Calculated properties

Crystal, Symmetry, Case, Method, Remark, Result
Ti2Ga3, P4/m, "(110) slab, 4.4-Å-thick slab", r2SCAN+SOC, -, density of states N(E) averaged over approximately EF ± 0.2 eV 1.109 states/eV per atom
ZrTiNbN3, I4mm, -, DFT (PBEsol), without LO-TO splitting, top zone-centre optical mode 609 cm^-1
thortveitite (scandium disilicate), C2/m, "Ta_Sc, 1 of 6 replaced", MS0, -, net μ_spin per cell 1.999 μB; largest atomic spin magnetic moment 1.345 μB
ScPt6Zn, P4/mmm, "Ag_Zn, 1 of 4 replaced", DFT (PBEsol), -, density of states N(E) averaged over approximately EF ± 0.4 eV 0.725 states/eV per atom
Ti4AuAsN2, P-6m2, "(11-20) surface, 4.6 Å film", HSE06 hybrid DFT, doubtful: it includes the strain energy of another functional's geometry, γ_surf 1.82 J/m^2
YPd4Sb2, P4_2/mnm, -, DFT (PBEsol), -, min. optical phonon freq. at Γ (imag. as negative) 45.69 cm^-1
Pb5SnS6, C2/m, "(010) slab, 18.7-Å-thick slab", DFT-LDA, "doubtful: the k-points may have missed a band edge, or a crossing of bands", electron affinity (EA) 4.23 eV
Mg2NiCoSb2, Ibam, -, PBEsol+DMFT, -, max. long-lived d moment (PM state) 0.590 μB; largest instantaneous d-shell magnetic moment 1.415 μB; quasiparticle mass enhancement 1.898
Sn3GeSi8, P3m1, "neutral Sn-on-Si antisite (site 8 of 8), 48-atom cell", r2SCAN meta-GGA, -, average displacement of first-nearest-neighbor atoms away from the defect site 0.147 Å; largest displacement magnitude among host-lattice atoms 0.200 Å
La2AsP, P4/mmm, -, DFT (PBEsol), -, mean atomic volume 27.6 Å³/atom
CaLaZn, I4mm, "(110) slab, 5.1-Å-thick slab", r2SCAN+SOC, doubtful: it includes the strain energy of another functional's geometry, γ_surf 0.72 J/m^2
Y5SbBi4, Immm, "H_i^0, 30-atom supercell, referenced to the pure elements", HSE06 hybrid DFT, doubtful: it includes the strain energy of another functional's geometry, E_f 1.09 eV